Compound  Space group  Method  Remark  Result  observed
Cr2Ti2O7  P-1  HSEsol  -  theoretical bandgap 3.4 eV  -
InO  I4/mmm  revTPSS  -  E_f -1.3 eV per atom  -
LuAgP2S6  P-31c  MPB, on r²SCAN with the gap of HSE06  -  shortest wavelength with anomalous dispersion in a waveguide 653 nm  -
MoNi  Pmma  PBEsol  -  density 10.12 g/cm³; formation energy with respect to competing phases 37 meV per atom; total DOS at the Fermi energy 0.86 per eV per atom  -
ordered Mg3As1.5P0.5  P42/nmc  r²SCAN+rVV10  -  κL along a at room temperature (BTE, r2SCAN) 3.47 W/(m K); phonon thermal conductivity along b at room temperature from r²SCAN Boltzmann transport calculations 3.47 W/(m K); r2SCAN BTE lattice thermal conductivity along c at room temperature 3.65 W/(m K); cutoff MFP giving half of the total lattice thermal conductivity at room temperature by the BTE with the r2SCAN meta-GGA 70.4 nm; isotopically pure average lattice thermal conductivity at room temperature (r2SCAN, BTE) 3.55 W/(m K); fractional four-phonon contribution to the inverse lifetime of heat-carrying phonons at room temperature from Boltzmann transport theory at the r2SCAN level 5.0 %  -
Ag2Mg2CdTe4  C2/m  r²SCAN+rVV10  -  density 6.02 g/cm³; formation energy with respect to competing phases 90 meV per atom; cohesive energy (E_coh) 2.88 eV per atom  -
Rb2O  P-3m1  optB86b-vdW  -  E_f -1.1 eV per atom  Rb2O (Fm-3m): formation enthalpy = -339 kJ/mol, or -1.171 eV/atom (298 K)
TiVRe2  Fm-3m  r²SCAN, for the best-conducting or the mean polarisation  above a zero of ε1 at 1.24 eV that is too damped to count  lowest plasmon energy (best-conducting or mean polarization) 12.93 eV  -
Cd2In6Sn2AsP9  P2  Slack's formula on r²SCAN+rVV10's elastic constants  -  lattice thermal conductivity at room temperature from the Slack model 2.4 W/(m K)  -
(213) MnGeN2 surface  I-42d  r2SCAN  may be polar  surface energy per unit area 2.0 J m⁻²  -
SrAl2O(BO3)2  P-6  HSE06  -  theoretical bandgap 6.3 eV  -
Y4CoSc3W4O24  P1  HSE06  -  theoretical bandgap 3.7 eV  -
Gd3NbO7  Ama2  PBEsol, on the structure from r²SCAN, of the electrons alone, at long wavelengths  -  RI 2.280; n_max − n_min 0.044  -
(011) NbON surface  Pbca  r²SCAN+rVV10  -  surface energy per unit area 1.8 J m⁻²  -
ZnGa4ON4  P63mc  Boltzmann equation in r²SCAN  -  coherence fraction κC/(κP + κC) at room temperature from r2SCAN BTE calculations 0.22 %; κL,max/κL,min at room temperature (r2SCAN, BTE) 1.77; κ_lat along the lowest-conductivity axis (T = 300 K, BTE, r²SCAN) 49.67 W/(m K); average phonon linewidth-to-frequency ratio at room temperature from the Boltzmann transport equation with r2SCAN 0.48 %; average lattice thermal conductivity at room temperature from the Boltzmann transport equation with r2SCAN 75.26 W/(m K); mean phonon thermal conductivity κph at room temperature and 20 nm grain size calculated with the r2SCAN functional 11.8 W/(m K)  -
MgHg2ZnSe4  I-42m  TASK  -  theoretical TASK lowest direct band gap minus fundamental band gap 0.00 eV  -